- monoclinic Tl2Cu2TeO6 (C2/m, No. 12): r2SCAN electron density-of-states effective mass 12 mₑ, conduction band effective density of states Nc at 300 K 1.1e+21 per cm³, splitting between the lowest CB and the next like-spin CB 0.09 eV, mh* 1.4 mₑ, density of states effective mass of holes 2.2 mₑ, effective density of states at the valence band edge at 300 K 8.2e+19 per cm³
- trigonal silver scandium molybdenum oxide (AgScMo2O8) (P-3m1, No. 164): r2SCAN electron density-of-states effective mass 6.5 mₑ, conduction band effective density of states Nc at 300 K 4.2e+20 per cm³, energy difference between the first and second conduction bands 0.00 eV, mh* 36 mₑ, density of states effective mass of holes 36 mₑ, effective density of states at the valence band edge at 300 K 5.5e+21 per cm³
- monoclinic CrP2O7 (P21/c, No. 14): r2SCAN+U electron density-of-states effective mass 1.2 mₑ, conduction band effective density of states Nc at 300 K 3.1e+19 per cm³, splitting between the lowest CB and the next like-spin CB 0.00 eV, exchange splitting between the conduction band minima of the two spin channels 1.93 eV, mh* 4.1 mₑ, density of states effective mass of holes 4.5 mₑ
- Fr3RhH6 (Fm-3m): r2SCAN electron density-of-states effective mass 1.1 mₑ, conduction band effective density of states Nc at 300 K 2.9e+19 per cm³, energy difference between the first and second conduction bands 0.00 eV, mh* 30 mₑ, density of states effective mass of holes 34 mₑ, effective density of states at the valence band edge at 300 K 4.9e+21 per cm³
- trigonal gallium chromium oxide (Ga2Cr4O9) (P-3c1, No. 165): r2SCAN+U electron density-of-states effective mass 4.9 mₑ, conduction band effective density of states Nc at 300 K 2.7e+20 per cm³, splitting between the lowest CB and the next like-spin CB 0.17 eV, mh* 8.2 mₑ, density of states effective mass of holes 15 mₑ, effective density of states at the valence band edge at 300 K 1.4e+21 per cm³
- triclinic chromium vanadium oxide (CrVO3) (P1, No. 1): r2SCAN+U electron density-of-states effective mass 3.9 mₑ, conduction band effective density of states Nc at 300 K 2e+20 per cm³, splitting between the lowest CB and the next like-spin CB 0.29 eV, mh* 5.8 mₑ, density of states effective mass of holes 4.6 mₑ, effective density of states at the valence band edge at 300 K 2.5e+20 per cm³
- monoclinic sodium thallium fluoride (Na4TlF5) (C2/m, No. 12): r2SCAN electron density-of-states effective mass 6.0 mₑ, conduction band effective density of states Nc at 300 K 3.7e+20 per cm³, energy difference between the first and second conduction bands 3.07 eV, mh* 2.5 mₑ, density of states effective mass of holes 9.8 mₑ, effective density of states at the valence band edge at 300 K 7.6e+20 per cm³
- monoclinic lanthanum nickel platinum oxide (La2NiPtO6) (C2/m, No. 12): r2SCAN+U electron density-of-states effective mass 4.8 mₑ, conduction band effective density of states Nc at 300 K 2.7e+20 per cm³, splitting between the lowest CB and the next like-spin CB 0.18 eV, mh* 2.0 mₑ, density of states effective mass of holes 1.9 mₑ, effective density of states at the valence band edge at 300 K 6.5e+19 per cm³
- orthorhombic barium metatantalate (BaTa2O6) (Pmma, No. 51): r2SCAN electron density-of-states effective mass 2.0 mₑ, conduction band effective density of states Nc at 300 K 7.1e+19 per cm³, energy difference between the first and second conduction bands 0.00 eV, mh* 3.6 mₑ, density of states effective mass of holes 6.8 mₑ, effective density of states at the valence band edge at 300 K 4.4e+20 per cm³
- Sr4CaFe2O6S2 (P-4m2): r2SCAN electron density-of-states effective mass 14 mₑ, conduction band effective density of states Nc at 300 K 1.3e+21 per cm³, splitting between the lowest CB and the next like-spin CB 0.00 eV, mh* 1.8 mₑ, density of states effective mass of holes 4.1 mₑ, effective density of states at the valence band edge at 300 K 2.1e+20 per cm³
- monoclinic potassium cadmium zinc bromide (KCdZnBr5) (C2/c, No. 15): r2SCAN+rVV10 electron density-of-states effective mass 0.38 mₑ, conduction band effective density of states Nc at 300 K 5.8e+18 per cm³, energy difference between the first and second conduction bands 1.50 eV, mh* 3.2 mₑ, density of states effective mass of holes 6.0 mₑ, effective density of states at the valence band edge at 300 K 3.7e+20 per cm³
- trigonal cesium rubidium nickel hydride (CsRbNiH6) (P3m1, No. 156): r2SCAN+rVV10 electron density-of-states effective mass 1.8 mₑ, conduction band effective density of states Nc at 300 K 6.1e+19 per cm³, energy difference between the first and second conduction bands 1.42 eV, mh* 5.6 mₑ, density of states effective mass of holes 6.1 mₑ, effective density of states at the valence band edge at 300 K 3.8e+20 per cm³
- tetragonal barium strontium gold oxide (Ba4SrAu2O8) (I4/mmm, No. 139): r2SCAN electron density-of-states effective mass 0.86 mₑ, conduction band effective density of states Nc at 300 K 2e+19 per cm³, energy difference between the first and second conduction bands 0.68 eV, mh* 2.1 mₑ, density of states effective mass of holes 2.6 mₑ, effective density of states at the valence band edge at 300 K 1.1e+20 per cm³
- tetragonal copper manganese bromide (Cu2MnBr4) (I-42m, No. 121): r2SCAN+U+rVV10 electron density-of-states effective mass 0.16 mₑ, conduction band effective density of states Nc at 300 K 1.7e+18 per cm³, splitting between the lowest CB and the next like-spin CB 2.03 eV, exchange splitting between the conduction band minima of the two spin channels 0.32 eV, mh* 1.9 mₑ, density of states effective mass of holes 2.1 mₑ
- orthorhombic barium erbium copper selenide (BaErCuSe3) (Cmcm, No. 63): r2SCAN+rVV10 electron density-of-states effective mass 0.61 mₑ, conduction band effective density of states Nc at 300 K 1.2e+19 per cm³, energy difference between the first and second conduction bands 0.50 eV, mh* 0.70 mₑ, density of states effective mass of holes 0.77 mₑ, effective density of states at the valence band edge at 300 K 1.7e+19 per cm³
- orthorhombic gallium telluride (Ga4Te3) (Pnnm, No. 58): r2SCAN+rVV10 electron density-of-states effective mass 0.39 mₑ, conduction band effective density of states Nc at 300 K 6.1e+18 per cm³, energy difference between the first and second conduction bands 0.13 eV, mh* 0.22 mₑ, density of states effective mass of holes 0.38 mₑ, effective density of states at the valence band edge at 300 K 5.9e+18 per cm³
- orthorhombic NaCm(CO3)2 (Pmc21, No. 26): r2SCAN electron density-of-states effective mass 26 mₑ, conduction band effective density of states Nc at 300 K 3.3e+21 per cm³, splitting between the lowest CB and the next like-spin CB 0.00 eV, mh* 9.0 mₑ, density of states effective mass of holes 12 mₑ, effective density of states at the valence band edge at 300 K 1.1e+21 per cm³
- orthorhombic radium cadmium fluoride (RaCdF4) (Cmc21, No. 36): r2SCAN electron density-of-states effective mass 0.51 mₑ, conduction band effective density of states Nc at 300 K 9.1e+18 per cm³, energy difference between the first and second conduction bands 2.18 eV, mh* 1.9 mₑ, density of states effective mass of holes 8.9 mₑ, effective density of states at the valence band edge at 300 K 6.6e+20 per cm³
- trigonal Ce6ZnSi2S14 (P3, No. 143): r2SCAN electron density-of-states effective mass 5.3 mₑ, conduction band effective density of states Nc at 300 K 3.1e+20 per cm³, splitting between the lowest CB and the next like-spin CB 0.00 eV, exchange splitting between the conduction band minima of the two spin channels 0.24 eV, density of states effective mass of holes 26 mₑ, effective density of states at the valence band edge at 300 K 3.3e+21 per cm³
- triclinic C16H38I2N4O2 (P-1, No. 2): r2SCAN+rVV10 electron density-of-states effective mass 14 mₑ, conduction band effective density of states Nc at 300 K 1.3e+21 per cm³, energy difference between the first and second conduction bands 0.03 eV, mh* 4.8 mₑ, density of states effective mass of holes 9.3 mₑ, effective density of states at the valence band edge at 300 K 7.1e+20 per cm³
- triclinic thallium iron plutonium oxide (Tl2FePuO8) (P-1, No. 2): r2SCAN electron density-of-states effective mass 0.39 mₑ, conduction band effective density of states Nc at 300 K 6e+18 per cm³, splitting between the lowest CB and the next like-spin CB 0.80 eV, exchange splitting between the conduction band minima of the two spin channels 0.54 eV, mh* 4.4 mₑ, density of states effective mass of holes 4.8 mₑ
- triclinic IrP2O7 (P-1, No. 2): r2SCAN electron density-of-states effective mass 12 mₑ, conduction band effective density of states Nc at 300 K 1e+21 per cm³, splitting between the lowest CB and the next like-spin CB 0.00 eV, mh* 11 mₑ, density of states effective mass of holes 9.0 mₑ, effective density of states at the valence band edge at 300 K 6.8e+20 per cm³
- triclinic BaAs2Te2Se6 (P-1, No. 2): r2SCAN+rVV10 electron density-of-states effective mass 1.0 mₑ, conduction band effective density of states Nc at 300 K 2.6e+19 per cm³, energy difference between the first and second conduction bands 0.45 eV, mh* 0.58 mₑ, density of states effective mass of holes 1.4 mₑ, effective density of states at the valence band edge at 300 K 4e+19 per cm³
- triclinic Co2V3W(PO4)6 (P1, No. 1): r2SCAN+U electron density-of-states effective mass 13 mₑ, conduction band effective density of states Nc at 300 K 1.2e+21 per cm³, splitting between the lowest CB and the next like-spin CB 0.01 eV, exchange splitting between the conduction band minima of the two spin channels 0.21 eV, mh* 20 mₑ, density of states effective mass of holes 8.4 mₑ